Formula	System	Theory	Remark	Result
clean NiSi(010) slab (Miller indices referred to the Pnma cell with b shortest)	surface Si atom (bonded to 4 Ni and Si, and to C of the adsorbate; 0.2 Å above the adsorbate-free surface's top heavy atom) beside reacted AlEt3 (split into C4H10Al (on Ni) and C2H5 (on Si)), surface coverage 0.89 nm⁻²	RPBE ΔSCF on r2SCAN+rVV10 geometries	its lab check passed, but had no case like this; the thin slab distorts; the surface is metastable, as it has a lower form; other products may be lower	core-level Si 2p3/2 binding energy (from the Fermi level, calibrated to one measured line) 99.54 eV; core-level Si 2p3/2 binding-energy shift (relative to the substrate's own line) -0.14 eV
bare (001) surface of C54-TiSi₂	surface Si atom (bonded to Si and 3 Ti, and to O and N of the adsorbate; 0.1 Å below the adsorbate-free surface's top heavy atom) beside reacted NO (split into N (on Si and Ti) and O (on Si and Ti)), surface coverage 0.64 nm⁻²	r2SCAN ΔSCF on r2SCAN+rVV10 geometries	its lab check passed, but had no case like this; the thin slab distorts; the surface is metastable, as it has a lower form; other products may be lower	core-level Si 2p3/2 binding energy (from the Fermi level, calibrated to one measured line) 100.32 eV; core-level Si 2p3/2 binding-energy shift (relative to the substrate's own line) 1.35 eV; initial-state part of the Si 2p3/2 shift (relative to the substrate's own line) 0.95 eV; final-state (screening) part of the Si 2p3/2 shift (relative to the substrate's own line) 0.40 eV
adsorbate-free Si(100) with buckled Si-Si dimers in a p(2×2) arrangement	surface Si atom (bonded to 3 Si, and to S of the adsorbate; 0.2 Å below the adsorbate-free surface's top heavy atom) beside reacted MeSH (split into CH3S (on Si) and H (on Si)), surface coverage 0.85 nm⁻²	HSE06 ΔSCF on r2SCAN+rVV10 geometries	its lab check passed, but had no case like this; other products may be lower	core-level Si 2p3/2 binding energy (from the vacuum level of the adsorbate-free surface, calibrated to one measured line) 104.94 eV; core-level Si 2p3/2 binding-energy shift (relative to the substrate's own line) 0.65 eV
α-cristobalite SiO2(101) with 4.9 single silanols per nm²	Si atom (in C3H9Si; bonded to 3 C, and to O of the surface) of the adsorbed product of the step O-H* + SiMe3Cl → O-SiMe3* + HCl, coverage 0.61 per nm²	r2SCAN ΔSCF on r2SCAN+rVV10 geometries	its lab check passed, but had no case like this; the product may have lower forms	core-level Si 2p3/2 binding energy (from the vacuum level of the adsorbate-free surface, calibrated to one measured line) 106.42 eV; core-level Si 2p3/2 binding-energy shift (relative to the substrate's own line) -2.22 eV; initial-state part of the Si 2p3/2 shift (relative to the substrate's own line) -1.94 eV; final-state (screening) part of the Si 2p3/2 shift (relative to the substrate's own line) -0.28 eV
clean CoSi₂(111) surface with Si–Co–Si trilayer termination	surface Si atom (bonded to 3 Co and 2 Si, and to Cl of the adsorbate; level with the adsorbate-free surface's top heavy atom) beside reacted Cl2 (split into 2 × Cl (on Co and Si)), surface coverage 0.91 nm⁻²	PBEsol ΔSCF on r2SCAN+rVV10 geometries	its lab check passed, but had no case like this; other products may be lower	core-level Si 2p3/2 binding energy (from the Fermi level, calibrated to one measured line) 99.62 eV; core-level Si 2p3/2 binding-energy shift (relative to the substrate's own line) 0.05 eV
(2×2) phase of fcc-site O on Ir(111) at 1/4 ML coverage	Si atom (in Cl2Si; bonded to 2 Cl, and to O and Ir of the surface) of reacted Si2Cl6 (split into Cl2Si (on Ir and O), Cl3OSi (with O from the slab, on Ir) and Cl (on Ir)), surface coverage 0.98 nm⁻²	PBEsol ΔSCF on r2SCAN+rVV10 geometries	its lab check passed, but had no case like this; other products may be lower	core-level Si 2p3/2 binding energy (from the Fermi level, calibrated to one measured line) 101.42 eV
H-terminated Si₀.₅Ge₀.₅(100)-(2×1) (one H per dimer atom)	surface Si atom (bonded to Si and 2 Ge, and to O of the adsorbate; level with the adsorbate-free surface's top heavy atom) beside reacted EtCOOH (turned into C3H7O2 (with H from the slab, on Si)), surface coverage 0.82 nm⁻²	PBEsol ΔSCF on r2SCAN+rVV10 geometries	one random arrangement of the alloy; other products may be lower	core-level Si 2p3/2 binding energy (from the vacuum level of the adsorbate-free surface, calibrated to one measured line) 104.81 eV; core-level Si 2p3/2 binding-energy shift (relative to the substrate's own line) 0.73 eV
NH₂- and NH-covered beta-phase Si₃N₄(0001) (6.0 and 6.0 per nm², respectively)	Si atom (bonded to 2 F, and to N of the surface) of intact adsorbed SiF2, surface coverage 0.67 nm⁻²	r2SCAN ΔSCF on r2SCAN+rVV10 geometries	its lab check passed, but had no case like this; at best metastable, as a reacted form is lower	core-level Si 2p3/2 binding energy (from the vacuum level of the adsorbate-free surface, calibrated to one measured line) 105.38 eV; core-level Si 2p3/2 binding-energy shift (relative to the substrate's own line) 0.71 eV; initial-state part of the Si 2p3/2 shift (relative to the substrate's own line) -0.15 eV; final-state (screening) part of the Si 2p3/2 shift (relative to the substrate's own line) 0.86 eV